With r2SCAN with a full core hole, we obtain for an O atom (neighbours Ga at 1.81 Å (which has 4 O), In at 2.08 Å (6 O), In at 2.17 Å (5 O)) in amorphous multicomponent oxide with In, Ga and Zn cations in a mole ratio of 3:1:1 (defect-free, melt-quenched sample 4, broadened by 1 eV, energy scale aligned to the experimental peak of ZnO) (remark: such values missed their lab check; a learned potential made the glass) an O K-edge absorption onset at a cross section of 0.25 Mb of 531.56 eV, a centre of gravity of the oxygen K-edge X-ray absorption spectrum over 528–548 eV of 538.53 eV, a X-ray absorption peak energy E_p (O K edge, 1st of 4 peaks) of 532.9 eV, an O K-edge XAS peak position (peak 2 of 4) of 537.6 eV, an energy of the 3rd of 4 peaks in the O K-edge XAS spectrum of 539.7 eV and an energy position of peak 4 of 4 in the O K-edge X-ray absorption near-edge structure of 542.1 eV.

With HSE06, we obtain for wurtzite AlN with Ca on 16.7% of the cation sites and Hf on 16.7% of the cation sites (stress-free, one quasi-random Al32Ca8Hf8N48 cell) (remark: not checked against measurements) an a-axis length of 3.303 angstrom and a c lattice parameter of 5.144 angstrom.

With ωB97M-V//ωB97X-D3(BJ), we obtain for the protolytic elimination of CH₄ from SiH(CH₃)₃ + HCOOH to form SiH(CH₃)₂(OCHO) in the gas phase a heat of reaction ΔH at 298 K of -103.1 kJ mol⁻¹, a Gibbs free energy change for the reaction at 100 °C and 1 bar of -95.4 kJ mol⁻¹, a Gibbs free energy change for the reaction at 200 °C and 1 bar of -92.9 kJ mol⁻¹, a Gibbs free energy change for the reaction at 300 °C and 1 bar of -90.4 kJ mol⁻¹ and a Gibbs free energy change for the reaction at 400 °C and 1 bar of -87.7 kJ mol⁻¹.

Calculations on the reaction BuSH → SBu* + H* (by S-H scission; BuSH = butanethiol) on aminated (001) facet of monoclinic HfO₂ with bridge sites occupied by NH₂ at 3.8 groups/nm² and OH at 3.8 groups/nm² (slab cell with a surface area of 1.06 nm²) with ωB97M-V//r2SCAN+rVV10 (remark: r2SCAN+rVV10 missed its lab check on barriers; the slab has a lower form) yield a transition-state energy relative to the adsorbed state of 0.41 eV and a ΔE_TS (vs. separated reactants) of -0.50 eV.